First-principles data

compound & space group & functional & calculated band gap [eV] \\
\hline
trigonal Al₂WSiON₄ & P3m1, No. 156 & HSE06 & 1.02 \\
rhombohedral WSi₂N₄ & R3m, No. 160 & DD-RSH-CAM with spin-orbit coupling & 2.94 \\
tetragonal Ru₂ZrSb & I4/mmm, No. 139 & r²SCAN & 0.00 \\
rhombohedral Sr₂MgTeO₆ & R3̄m, No. 166 & r²SCAN & 3.97 \\